{"compound": "gallium diffusion along the Σ5 (310)[001] symmetric tilt grain boundary in fcc copper", "method": "r2SCAN", "remark": "this method missed its lab check", "ΔE_seg (reference: most stable solute site in bulk Cu, negative = segregation favored) [eV]": -0.19}